First-principles data

Eu2MnZn4 [P4/nmm]
functional: PBE+U
largest spin moment on one atom: 6.760 μB

Cr2Sb3Nb3O14 [R-3m]
functional: PBE+U
largest spin moment on one atom: 2.970 μB